Simulation summary

GeO4Zn3 (R3m, No. 160), (0001) in-plane biaxial strain of +1% by r2SCAN+rVV10 => lattice strain Δd/d0 of the (0001) planes -0.797 %
Ge9Si (R3m), -2.4% biaxial strain in the (0001) plane by DFT (PBEsol) => lattice strain Δd/d0 of the (0001) planes 0.939 %
2H-WSe2 (P63/mmc), +1.5% biaxial strain in the (0001) plane by PBE+D3(BJ) => lattice strain Δd/d0 of the (0001) planes -0.562 %
Co2Fe2Ni (R3m, No. 160), (0001) in-plane biaxial strain of -4.5% by DFT (PBE) => lattice strain Δd/d0 of the (0001) planes 2.141 %
BGaN2 (P3m1, No. 156), (0001) in-plane biaxial strain of +0.8% by r2SCAN meta-GGA => lattice strain Δd/d0 of the (0001) planes -0.240 %
Ba3Nb2O9Sr (P-3m1, No. 164), (0001) in-plane biaxial strain of +1.5% by DFT (PBE) => lattice strain Δd/d0 of the (0001) planes -1.700 %
CoNiSi8V2 (R3m, No. 160), (0001) in-plane biaxial strain of +1% by DFT (PBE) => lattice strain Δd/d0 of the (0001) planes -0.526 %
HfSSe (P3m1, No. 156), (0001) in-plane biaxial strain of +0.5% by PBE+D3(BJ) => lattice strain Δd/d0 of the (0001) planes -0.202 %